{"compound": "trigonal LiEr3Ir2", "space_group": "P-3m1, no. 164", "method": "DFT-r2SCAN", "density ρ [g/cc]": 12.52, "decomposition energy ΔEd (compound minus competing phases) [meV atom⁻¹]": 3, "Fermi-level density of states [per eV per atom]": 0.45}
{"compound": "thallium indium sulfide-III", "space_group": "P6_3/mmc, no. 194", "method": "r²SCAN+rVV10", "density ρ [g/cc]": 6.71, "decomposition energy ΔEd (compound minus competing phases) [meV atom⁻¹]": -30, "crystal binding energy relative to isolated atoms [eV atom⁻¹]": 3.50}
{"compound": "Cs3Li2MgPSeS", "space_group": "P4/nmm", "system": "(001) surface", "method": "HSE06, as a correction to r²SCAN+rVV10", "ionization potential from the HSE06 hybrid functional [eV]": 1.62, "EA (HSE06, most stable surface) [eV]": -0.52}
{"compound": "monoclinic RbHfTi2N4", "space_group": "P2_1/m, no. 11", "method": "DFT-r2SCAN", "magnetization M [μB/atom]": 0.00}
{"compound": "(012)-oriented orthorhombic iron dinitrate surface", "space_group": "Pbca, no. 61", "method": "r²SCAN+U+rVV10", "surface energy per unit area [J/m^2]": 0.37}
{"compound": "(20-1)-oriented monoclinic Ir2Si surface", "space_group": "P2/m, no. 10", "method": "DFT-r2SCAN", "surface energy per unit area [J/m^2]": 1.79}
{"compound": "monoclinic Fe10Si3Te3", "space_group": "P2_1/m, no. 11", "method": "DFT-r2SCAN", "remark": "the magnetic order is undecided", "maximum magnetic moment on an individual atom [Bohr magnetons]": 2.99, "magnetization [T]": 0.00, "magnitude of the spin polarization at the Fermi level [%]": 0.00, "energetic preference for ferromagnetism over the lowest-lying alternative ordering [meV per magnetic atom]": -2}
{"compound": "(10-11)-oriented hexagonal Sc2Re3Os surface", "space_group": "P6_3/mmc, no. 194", "method": "DFT-r2SCAN", "surface energy per unit area [J/m^2]": 2.74}
{"compound": "triclinic CuSi2O5", "space_group": "P-1, no. 2", "method": "r²SCAN+U+rVV10", "remark": "the magnetic order is undecided", "magnetization M [μB/atom]": 0.12}
{"compound": "tetragonal TlLa2O2", "space_group": "I4/mmm, no. 139", "method": "DFT-r2SCAN", "mean specific surface energy of the Wulff polyhedron [J/m^2]": 0.67, "degree of flatness of the equilibrium particle shape": 1.23, "elongation of the equilibrium morphology": 1, "formation energy of a 5 nm nanoparticle [eV atom⁻¹]": -2.524}
{"compound": "(010)-oriented orthorhombic Ti3Re2AgCd surface", "space_group": "Cmmm, no. 65", "method": "DFT-r2SCAN", "surface energy per unit area [J/m^2]": 1.08}
{"compound": "hexagonal CsPt3In4Ga", "space_group": "P6/mmm, no. 191", "method": "DFT-HSE06", "calculated VBM–CBM gap [eV]": 0.00}
{"compound": "(10-12)-oriented hexagonal Ca3CuAsSe2 surface", "space_group": "P6_3/mmc, no. 194", "method": "r²SCAN+rVV10", "surface energy per unit area [J/m^2]": 1.04}
{"compound": "Zr2TiTe2", "space_group": "I4/mmm", "method": "r²SCAN+rVV10", "volume [Å³ per atom]": 24.7}
{"compound": "(100)-oriented monoclinic MnNi surface", "space_group": "P2_1/m, no. 11", "method": "DFT-r2SCAN", "work function Φ [eV]": 4.05}
{"compound": "orthorhombic Y2Ge3", "space_group": "Fmmm, no. 69", "method": "DFT-r2SCAN", "B0 [GPa]": 76}
{"compound": "orthorhombic GePBr", "space_group": "Pnnm, no. 58", "method": "DFT-r2SCAN", "magnetization M [μB/atom]": 0.00}
{"compound": "trirutile magnesium ditantalate", "system": "ion: Cu, by: interstitial, directions: 1", "method": "r²SCAN (on a learned potential's structures, which DFT didn't relax again where its forces were small, with any size correction from that potential's own relaxations)", "migration energy Em of Cu_i along the easiest route [eV]": 0.48}
{"compound": "Be5Ge2Si3N10", "space_group": "C222", "method": "TASK", "excess of the minimum direct energy gap over Eg (DFT, TASK functional) [eV]": 0.00}
{"compound": "orthorhombic MgAlVO4", "space_group": "Imma, no. 74", "method": "DFT-r2SCAN", "E_f [eV atom⁻¹]": -2.99}
{"compound": "orthorhombic Ti4WC4N", "space_group": "Cmcm, no. 63", "method": "DFT-r2SCAN", "calculated VBM–CBM gap [eV]": 0.00}
{"compound": "trigonal RbY2AsTe2", "space_group": "P-3m1, no. 164", "method": "r²SCAN+rVV10", "B0 [GPa]": 44}
{"compound": "Ba3Ga3NbSi2O14", "space_group": "P321", "method": "DFT-r2SCAN", "E_f [eV atom⁻¹]": -2.88}
{"compound": "triclinic In5SnSb3Te", "space_group": "P1, no. 1", "method": "HSE06+D3", "E_f [eV atom⁻¹]": -0.12}
{"compound": "triclinic TlCaPb2SnV3O12", "space_group": "P-1, no. 2", "method": "DFT-HSE06", "volume [Å³ per atom]": 17.1}
{"compound": "triclinic RbAg2VSe3S", "space_group": "P1, no. 1", "method": "DD-r²SCANH with spin-orbit coupling", "calculated VBM–CBM gap [eV]": 1.90}
{"compound": "hexagonal LaCo3Ni2", "space_group": "P6/mmm, no. 191", "system": "compare: mixture", "method": "DFT-PBEsol", "GGA-PBEsol atomic volume [Å³ per atom]": 13.78, "formation energy calculated with the PBEsol functional [eV atom⁻¹]": -0.084, "highest PBEsol on-site magnetic moment [Bohr magnetons]": 1.47}
{"compound": "RhPtSb2", "space_group": "P-6m2", "method": "DFT-r2SCAN", "volume [Å³ per atom]": 20.0}
{"compound": "wurtzite-stannite Cu2CdGeS4", "space_group": "Pmn21", "method": "DFT-r2SCAN", "G [GPa]": 30, "E [GPa]": 79}
{"compound": "rhombohedral YBi2Te4", "space_group": "R-3m, no. 166", "method": "r²SCAN+rVV10", "E_f [eV atom⁻¹]": -0.63}
{"compound": "monoclinic Ca2LaMoO5N", "space_group": "P2_1, no. 4", "method": "DFT-r2SCAN", "E_f [eV atom⁻¹]": -2.74}
{"compound": "triclinic V10S21", "space_group": "P-1, no. 2", "method": "r²SCAN+rVV10", "remark": "the magnetic order is undecided", "magnetization M [μB/atom]": 0.52}